Calculated properties

amorphous SiO2 with 4.1 OH per nm², dimethylbis(methylcyclopentadienyl)hafnium adsorbed on a full inhibitor layer of bis(dimethylamino)dimethylsilane (bound by SiMe2(NMe2)2 + H* → SiC4H12N* + C2H7N; 2.1 per nm²), 1.45 nm² cell | transition-state theory on HSE06-D3(BJ)//r2SCAN+rVV10 (remark: not checked against measurements; one patch of a glass that a learned potential made; the slab has a lower form; with estimated vibrations) | Arrhenius activation energy of molecular desorption (250 °C): 0.85 eV | log10 of the rate constant of molecular desorption in s⁻¹ (150 °C): 8.2 | log10 of the rate constant of molecular desorption in s⁻¹ (250 °C): 10.2 | log10 of the rate constant of molecular desorption in s⁻¹ (350 °C): 11.5